First-principles data

| Crystal | Space group | Case | Functional | Incompressibility [GPa] | observed |
|---|---|---|---|---|---|
| hexagonal Nb$_2$Mn$_3$Ge | #194 | - | r²SCAN | 128 | - |
| CrRu3 | P63/mmc | no spin | r²SCAN | 321 | - |
| Fe5ZrO8 | R3m | - | r²SCAN | 178 | - |
| monoclinic LiCuO$_2$ | #12 | - | r2SCAN+U+rVV10 | 97 | - |
| rhombohedral ScAuSn$_4$ | #160 | - | GGA-PBEsol | 58 | - |
| K2HgTe2 | I-42d | - | r2SCAN+rVV10 | 24 | - |
| trigonal TlNi$_2$Te$_3$ | #164 | - | r2SCAN+rVV10 | 39 | - |
| La12Ni7 | Im-3 | - | r²SCAN | 40 | - |
| tetragonal Zr$_2$Nb$_3$Sn$_3$ | #87 | - | r²SCAN | 139 | - |
| rhombohedral Mg$_3$Mo$_2$O$_8$F$_2$ | #166 | - | r2SCAN+rVV10 | 33 | - |
| monoclinic Fe$_3$O$_4$ | #12 | - | r2SCAN+U | 172 | Fe3O4 (magnetite (spinel), Fd-3m): bulk modulus 183 GPa (298 K, isothermal, K' fixed at 4.0, X-ray diffraction) |
| monoclinic Ag$_3$Ni$_2$O$_6$ | #12 | - | r²SCAN | 115 | - |
| trigonal GeSb$_4$Se$_4$ | #164 | - | r2SCAN+D4 | 30 | - |
| Hf2TiC3 | P-3m1 | - | r²SCAN | 247 | - |
| LaMnSiB3 | I4/mmm | - | r²SCAN | 120 | - |
| NaRu3O8 | P-3m1 | - | r²SCAN | 47 | - |